DFT results

BEEF-vdW run on Ti3Cu (Pm-3n) (remark: doubtful: the average over energy may be far from the value at the Fermi level itself, and can even change the other way) finished: electronic density of states near the Fermi level (within about 0.2 eV) = 1.368 states/eV per atom
r2SCAN-L run on KNiF2Cl2 (P4/mmm) finished: electronic density of states near the Fermi level (within about 0.2 eV) = 0.220 states/eV per atom
r2SCAN+SOC run on TiTaAl2 (P2/m) finished: electronic density of states near the Fermi level (within about 0.2 eV) = 0.810 states/eV per atom, mean magnitude of the group velocity on the Fermi surface = 2.790 10⁵ m/s
DFT (PBEsol) run on MgCuPd2 (P4/mmm), on the lattice of MgPtPd2 finished: electronic density of states near the Fermi level (within about 0.2 eV) = 0.415 states/eV per atom, mean magnitude of the group velocity on the Fermi surface = 6.428 10⁵ m/s
r2SCAN+rVV10 run on NiTe2 (Pnnm) finished: electronic density of states near the Fermi level (within about 0.2 eV) = 0.588 states/eV per atom
TPSS run on ScRh2NiB (P4/mmm) finished: electronic density of states near the Fermi level (within about 0.2 eV) = 0.060 states/eV per atom
MVS run on Y2N (R-3m) finished: electronic density of states near the Fermi level (within about 0.2 eV) = 0.752 states/eV per atom
hybrid DFT (HSE06) run on Y2Pd2PBiO2 (P4mm) finished: electronic density of states near the Fermi level (within about 0.2 eV) = 0.429 states/eV per atom
r2SCAN+rVV10+SOC run on AuAg2Zn (I4/mmm) finished: electronic density of states near the Fermi level (within about 0.2 eV) = 0.263 states/eV per atom, mean magnitude of the group velocity on the Fermi surface = 13.04 10⁵ m/s
optB88-vdW run on CaAuAs (P-6m2) finished: electronic density of states near the Fermi level (within about 0.2 eV) = 0.280 states/eV per atom, mean magnitude of the group velocity on the Fermi surface = 4.086 10⁵ m/s, G_VRH = 23.09 GPa, polycrystalline Young's modulus (Hill) = 61.75 GPa, C11 = 134.3 GPa, C12 = 89.85 GPa
DFT (PBEsol) run on Mg2IrAl3 (R-3m) finished: electronic density of states near the Fermi level (within about 0.2 eV) = 0.349 states/eV per atom, G_VRH = 64.28 GPa, polycrystalline Young's modulus (Hill) = 160.4 GPa, C11 = 172.7 GPa, C12 = 57.56 GPa, C13 = 64.96 GPa
DFT-LDA run on CsLiZnF6 (P312), on the lattice of CsLiHgF6 finished: electronic density of states near the Fermi level (within about 0.2 eV) = 1.602 states/eV per atom